Calculated properties

α-cristobalite SiO2(101) with 4.9 Si-H per nm², etch step (*O)3SiH + HF(g) + HF(g) → (*O)3SiF + HF(g) + H2(g) (HF replacing H, with a second HF as the proton's relay), 1.63 nm² cell
functional: transition-state theory on HSE06-D3(BJ)//r²SCAN+rVV10
remark: r2SCAN+rVV10 missed its lab check on barriers
log10 of the forward rate constant (s⁻¹) at 25 °C, starting from the adsorbed reactant: -12.9
log10 of the forward rate constant (s⁻¹) at 250 °C, starting from the adsorbed reactant: -2.5
log10 of the forward rate constant (s⁻¹) at 600 °C, starting from the adsorbed reactant: 3.0

Si(111) with a full layer of H, one on each top Si atom, etch step (*Si)SiF3 + HF(g) + H2O(g) → *SiH + H2O(g) + SiF4(g) (HF breaking the last Si-Si back bond, with H2O as the proton's relay; once the site has reacted with 2 HF), periodic surface cell, 1.15 nm² in area
functional: transition-state theory on RPBE//r²SCAN+rVV10
remark: r2SCAN+rVV10 missed its lab check on barriers; a lower path may exist
base-10 logarithm of the forward rate constant in s⁻¹ at 25 °C, with the adsorbed state as the initial state: -4.9

clean silicon (001) surface with a 2×1 reconstruction, reaction Al (second layer) + Si (top layer) → Al (top layer) + Si (second layer) (direct exchange between the top two layers; the two bonded atoms swap places directly, with no adatom or vacancy to help), slab model with a 2.36 nm² lateral cell
functional: transition-state theory on r²SCAN+rVV10
remark: not checked against measurements
log10 of the rate coefficient for crossing the barrier, in s⁻¹, at 400 °C: 2.4
log10 of the rate coefficient for crossing the barrier, in s⁻¹, at 600 °C: 5.0
log10 of the rate coefficient for crossing the barrier, in s⁻¹, at 800 °C: 6.6
log10 of the rate coefficient for crossing the barrier, in s⁻¹, at 1000 °C: 7.8

clean silicon (001) surface with a 2×1 reconstruction, reaction SiH2Cl2(g) → SiHCl2* + H* (dissociative adsorption; SiHCl2 goes to the Ge atom and H to the Si atom) at neighbouring atoms of two dimers in one row (bare Si and bare Ge), slab model with a 2.36 nm² lateral cell
functional: transition-state theory on rev-vdW-DF2//r²SCAN+rVV10
remark: r2SCAN+rVV10 missed its lab check on barriers; the path was followed in a higher electronic state
base-10 logarithm of the rate constant (s⁻¹) at 800 °C, with the adsorbed state as the initial state: 10.0
base-10 logarithm of the rate constant (s⁻¹) at 1000 °C, with the adsorbed state as the initial state: 10.3

β-phase Si$_3$N$_4$(0001) with surface group densities of 6.0 nm⁻² (NH$_2$) and 6.0 nm⁻² (NH), reaction N-H* + AlEt3 → N-AlEt2* + C2H6 (first ligand exchange), slab model with a 1.50 nm² lateral cell
functional: transition-state theory on ωB97M-V//r²SCAN+rVV10
remark: r2SCAN+rVV10 missed its lab check on barriers
base-10 logarithm of the rate constant (s⁻¹) at 100 °C, with the adsorbed state as the initial state: -4.1
base-10 logarithm of the rate constant (s⁻¹) at 200 °C, with the adsorbed state as the initial state: -0.6
base-10 logarithm of the rate constant (s⁻¹) at 300 °C, with the adsorbed state as the initial state: 1.7
base-10 logarithm of the rate constant (s⁻¹) at 400 °C, with the adsorbed state as the initial state: 3.3

(111)-oriented germanium in which every top surface atom carries one H atom, etch step (*Ge)3GeH + H2O(g) + H2O(g) → (*Ge)3Ge(OH) + H2(g) + H2O(g) (H2O replacing H, with a second H2O as the proton's relay), simulation box with 1.25 nm² in-plane area
functional: transition-state theory on HSE06-D3(BJ)//r²SCAN+rVV10 with a ωB97M-V cluster correction
remark: r2SCAN+rVV10 missed its lab check on barriers
log10 of the forward rate constant (s⁻¹) at 25 °C, starting from the adsorbed reactant: -20.3
log10 of the forward rate constant (s⁻¹) at 250 °C, starting from the adsorbed reactant: -7.4
log10 of the forward rate constant (s⁻¹) at 600 °C, starting from the adsorbed reactant: -0.6